We ran PBEsol on Ta2Al3 in P4/m and found that its resistivity from phonons at 300 K (in the basal plane) is 28.11 μΩ cm, its resistivity from phonons at 300 K (along c) is 22.64 μΩ cm, its electron-phonon coupling constant λ is 0.440 and its electrons' mean free path at 300 K is 5.783 nm.

We ran vdW-DF3-opt1 on Ga3AlBP5 in R3m and found that its hole mass (harmonic mean over directions) is 0.246 m_e.